Simulation summary

According to DFT-LDA, Mn3RuV4 (Pmmm) (remark: doubtful: it includes the strain energy of another functional's geometry) has a ΔE_f of -0.3 eV atom⁻¹.

According to HSE06 hybrid DFT, CuEu2H6 (P-3m1) (remark: doubtful: it includes the strain energy of another functional's geometry) has a ΔE_f of -0.3 eV atom⁻¹.

At the rSCAN level, CoPtRuTa (Pmmm) (remark: doubtful: it includes the strain energy of another functional's geometry) shows a ΔE_f of -0.4 eV atom⁻¹.

According to PET-OMAD-S (machine-learned potential), Al3As3Ga4N4 (R3m) has a ΔE_f of -0.3 eV atom⁻¹.

At the HSE06 hybrid DFT level, CdLa2O2P2Zn (P-4m2) shows a ΔE_f of -2.0 eV atom⁻¹.

According to HSE06 hybrid DFT, BeOsSi (I4mm) has a ΔE_f of -0.6 eV atom⁻¹.

At the GGA-PBEsol level, VAu (P4/mmm) shows a ΔE_f of 0.0 eV atom⁻¹.

According to DFT-LDA, NbPt2S8Sn (P2/m) (remark: doubtful: it relaxed to a cell whose proportions differ from the given one's by over 8%) has a ΔE_f of -0.7 eV atom⁻¹.

According to PET-OMat-S (machine-learned potential), As2MoTi (Pmc21) has a ΔE_f of -0.6 eV atom⁻¹.

According to r2SCAN meta-GGA, Fe5Ni4Si3 (C2/m) (remark: doubtful: it includes the strain energy of another functional's geometry) has a ΔE_f of -0.2 eV atom⁻¹.

According to PET-OMat-S (machine-learned potential), Mn4FePtNi4 (P4mm) (remark: doubtful: it relaxed to a cell whose proportions differ from the given one's by over 8%) has a ΔE_f of -0.1 eV atom⁻¹.

At the r2SCAN meta-GGA level, Ca2CrP3 (P-1) shows a ΔE_f of -0.8 eV atom⁻¹.

At the rev-vdW-DF2 level, C46H44N6Se2 (P-1) (remark: doubtful: it includes the strain energy of another functional's geometry) shows a ΔE_f of 0.0 eV atom⁻¹.

At the WC level, CoPt2Ni5 (I4/mmm) (remark: doubtful: it includes the strain energy of another functional's geometry) shows a ΔE_f of 0.0 eV atom⁻¹.

According to r2SCAN meta-GGA, Al4As5Ga2P (P3m1) has a ΔE_f of -0.6 eV atom⁻¹.

At the TM level, Ga7Pd3 (Im-3m) shows a ΔE_f of -0.4 eV atom⁻¹.

According to PET-MAD-S 1.6 (machine-learned potential), Ag2Al2Y (I4/mmm) has a ΔE_f of -0.3 eV atom⁻¹.

At the optB88-vdW level, ReSTe (P63mc) shows a ΔE_f of -0.1 eV atom⁻¹.

At the RPA@PBEsol level, CoNi (R-3m) (remark: doubtful: it includes the strain energy of another functional's geometry) shows a ΔE_f of 0.0 eV atom⁻¹.

According to r2SCAN meta-GGA, BiGa2Sb (P-4m2) (ordering with P-4m2 symmetry, 33% of pairs unlike) has a ΔE_f of -0.1 eV atom⁻¹.

According to PET-OMat-S (machine-learned potential), Ir2Pt2Rh3 (C2/m) has a ΔE_f of 0.0 eV atom⁻¹.

At the r2SCAN meta-GGA level, Ni5Sn (C2/m) (spins ferromagnetic) shows a ΔE_f of 0.0 eV atom⁻¹.

According to r2SCAN meta-GGA, CdCuO6Sn4 (Pm) has a ΔE_f of -1.2 eV atom⁻¹.

According to r2SCAN meta-GGA, Al3HfNiPt2Zr2 (Ima2) has a ΔE_f of -1.0 eV atom⁻¹.

At the GGA-PBEsol level, AuF6I (R-3) shows a ΔE_f of -1.2 eV atom⁻¹.

According to r2SCAN meta-GGA, Li2NbS4V (P-6m2) has a ΔE_f of -1.4 eV atom⁻¹.

According to GGA-PBEsol, Ru3Ni2Si5 (R-3m) has a ΔE_f of -0.5 eV atom⁻¹.

At the SCAN+rVV10 level, AgK2 (P6/mmm) (remark: doubtful: it includes the strain energy of another functional's geometry) shows a ΔE_f of 0.2 eV atom⁻¹.

At the SevenNet-l3i5 (machine-learned potential) level, Hf3Ir2Nb3Ru4 (P4/mmm) shows a ΔE_f of -0.5 eV atom⁻¹.

At the HSE06 hybrid DFT level, CuFeIr6 (P4/mmm) (remark: doubtful) shows a ΔE_f of 0.1 eV atom⁻¹.

At the GGA-PBEsol level, Bi2InMgMn4Pd8 (C2/m) shows a ΔE_f of -0.2 eV atom⁻¹.

According to LAK, AlFeLa2O6 (P4/mmm) (remark: doubtful: it includes the strain energy of another functional's geometry) has a ΔE_f of -3.2 eV atom⁻¹.